[r²SCAN] Ag44O15 [P2/m]: ρ = 9.24 g/cc, formation energy ΔEcp relative to the most competing phases = 7 meV/atom, cohesion energy = 2.98 eV atom⁻¹, density of states at the Fermi level = 0.15 per eV per atom
[DD-r2SCANH with spin-orbit coupling] GaBO2Te [C2]: offset of the lowest direct gap above the band gap computed with DD-r²SCANH = 0.06 eV
[r²SCAN] Na2BH4 [P21/m]: formation energy ΔEcp relative to the most competing phases = 67 meV/atom, density of states at the Fermi level = 0.10 per eV per atom
[r²SCAN] LiYPd2As2 [P63/mmc]: cell volume per atom = 17 Å³ per atom
[r2SCAN+D4, averaged at 300 K] GaSeCl [Pnnm]: ⟨mh*⟩ = 2.47 m_0
[r²SCAN] tetragonal bismuth oxybromide [P4/nmm]: electronic dielectric constant = 6.04
[r²SCAN] TmHg4Tl3 [Im-3m]: cell volume per atom = 26 Å³ per atom
[r²SCAN] NbS3-I [P-1]: electronic part of the relative permittivity at the r²SCAN level = 9.47